monoclinic CoZn₁₃ (space group C2/m, #12) was studied in r²SCAN, where its elastic constant (C11) equals 175 GPa, its elastic constant (C12) equals 92.2 GPa, its elastic constant (C13) equals 66.3 GPa, its elastic constant (C22) equals 123 GPa, its elastic constant (C23) equals 79.0 GPa and its elastic constant (C33) equals 163 GPa.

Within r²SCAN, Mg3TiNi4 (space group P4/mmm) (remark: metallic, and in good metals electrons carry most of the heat) is found to have a bulk over shear modulus of 2.14, a longitudinal sound speed of 5.68 km/s, a transverse sound speed of 3.04 km/s, a mean sound speed of 3.40 km/s, a Debye temperature of 422 K and a minimum lattice thermal conductivity of 1.1 W/(m K).